{"formula": "C4H14CdCl2N2O5S", "sg": "P21", "xc": "r²SCAN+rVV10", "nearest-neighbour H–O distance [Å]": 0.97, "nearest-neighbour N–H distance [Å]": 1.04, "nearest-neighbour H–C distance [Å]": 1.09, "nearest-neighbour O–S distance [Å]": 1.47, "nearest-neighbour H–Cl distance [Å]": 2.25, "nearest-neighbour Cd–O distance [Å]": 2.31}
{"formula": "Al₁₇Mg₂", "sg": "R3̄m, No. 166", "xc": "DFT-r2SCAN", "shortest Al–Al bond length [Å]": 2.66, "nearest-neighbour Mg–Al distance [Å]": 3.06}
{"formula": "Ag2HgGeS4", "sg": "Pc", "xc": "DFT-r2SCAN", "nearest-neighbour Ge–S distance [Å]": 2.22, "nearest-neighbour Ag–S distance [Å]": 2.51, "nearest-neighbour Hg–S distance [Å]": 2.54}
{"formula": "VAgRb₂Se₄", "sg": "Fddd, No. 70", "xc": "r²SCAN+rVV10", "nearest-neighbour V–Se distance [Å]": 2.30, "nearest-neighbour Ag–Se distance [Å]": 2.60, "nearest-neighbour Rb–Se distance [Å]": 3.43}
{"formula": "O3-ScNaO₂", "xc": "DFT-r2SCAN", "nearest-neighbour Sc–O distance [Å]": 2.13, "nearest-neighbour Na–O distance [Å]": 2.42}
{"formula": "MoO₃ (molybdic oxide)", "sg": "R3c, No. 161", "xc": "DFT-r2SCAN", "nearest-neighbour Mo–O distance [Å]": 1.75}
{"formula": "CuTb₂KS₄", "sg": "Cmcm, No. 63", "xc": "DFT-r2SCAN", "nearest-neighbour Cu–S distance [Å]": 2.32, "nearest-neighbour Tb–S distance [Å]": 2.71, "nearest-neighbour K–S distance [Å]": 3.12}
{"formula": "ZrW₂O₈ (zirconium tungstate)", "sg": "Pmn2₁, No. 31", "xc": "DFT-r2SCAN", "nearest-neighbour W–O distance [Å]": 1.71, "nearest-neighbour Zr–O distance [Å]": 2.04}
{"formula": "Ti15TaO32", "sg": "P-4m2", "xc": "r²SCAN+U", "nearest-neighbour Ti–O distance [Å]": 1.92, "nearest-neighbour Ta–O distance [Å]": 1.95}
{"formula": "TaRuO₄", "sg": "I4₁md, No. 109", "xc": "DFT-r2SCAN", "nearest-neighbour Ta–O distance [Å]": 1.93, "nearest-neighbour Ru–O distance [Å]": 1.96}
{"formula": "InCa₂N", "sg": "Cmcm, No. 63", "xc": "DFT-r2SCAN", "nearest-neighbour Ca–N distance [Å]": 2.35, "shortest In–In bond length [Å]": 2.93}
{"formula": "HfTe₃ (hafnium tritelluride)", "sg": "P2₁/m, No. 11", "xc": "r²SCAN+rVV10", "shortest Te–Te bond length [Å]": 2.83, "nearest-neighbour Hf–Te distance [Å]": 2.93}
{"formula": "rock-salt germanium(II) selenide", "sg": "Fm3̄m, No. 225", "xc": "DFT-r2SCAN", "nearest-neighbour Ge–Se distance [Å]": 2.81}
{"formula": "PtGeSe", "sg": "Pca2₁, No. 29", "xc": "DFT-r2SCAN", "nearest-neighbour Ge–Se distance [Å]": 2.47, "nearest-neighbour Pt–Ge distance [Å]": 2.47}
{"formula": "CsSbS₂", "sg": "P2₁/c, No. 14", "xc": "r²SCAN+rVV10", "nearest-neighbour Sb–S distance [Å]": 2.39, "nearest-neighbour Cs–S distance [Å]": 3.55}
{"formula": "Mg₄B₆O₁₂Se", "sg": "I4̄3m, No. 217", "xc": "DFT-r2SCAN", "nearest-neighbour B–O distance [Å]": 1.48, "nearest-neighbour Mg–O distance [Å]": 1.96, "nearest-neighbour Mg–Se distance [Å]": 2.50}
{"formula": "Li2ZrTeO6", "sg": "R3", "xc": "DFT-r2SCAN", "nearest-neighbour Te–O distance [Å]": 1.91, "nearest-neighbour Li–O distance [Å]": 1.99, "nearest-neighbour Zr–O distance [Å]": 2.05}
{"formula": "InTeS", "sg": "P2₁/c, No. 14", "xc": "r²SCAN+rVV10", "nearest-neighbour In–S distance [Å]": 2.53, "nearest-neighbour In–Te distance [Å]": 2.73}
{"formula": "HfO(SO₄) (hafnyl sulfate)", "sg": "Pnma, No. 62", "xc": "DFT-r2SCAN", "nearest-neighbour S–O distance [Å]": 1.46, "nearest-neighbour Hf–O distance [Å]": 1.91}
{"formula": "TlNa₅F₈", "sg": "I4̄, No. 82", "xc": "DFT-r2SCAN", "nearest-neighbour Tl–F distance [Å]": 2.21, "nearest-neighbour Na–F distance [Å]": 2.26}
{"formula": "La2NiTiO6", "sg": "P21/c", "xc": "r²SCAN+U", "nearest-neighbour Ti–O distance [Å]": 1.96, "nearest-neighbour Ni–O distance [Å]": 2.07, "nearest-neighbour La–O distance [Å]": 2.40}
{"formula": "UPSe", "sg": "P4/nmm, No. 129", "xc": "DFT-r2SCAN", "shortest P–P bond length [Å]": 2.76, "nearest-neighbour U–Se distance [Å]": 2.93}
{"formula": "SrLaMgRuO6", "sg": "Pc", "xc": "DFT-r2SCAN", "nearest-neighbour Ru–O distance [Å]": 1.94, "nearest-neighbour Mg–O distance [Å]": 2.05, "nearest-neighbour La–O distance [Å]": 2.43, "nearest-neighbour Sr–O distance [Å]": 2.50}
{"formula": "BeCdS₂", "sg": "I4̄2d, No. 122", "xc": "DFT-r2SCAN", "nearest-neighbour Be–S distance [Å]": 2.13, "nearest-neighbour Cd–S distance [Å]": 2.54}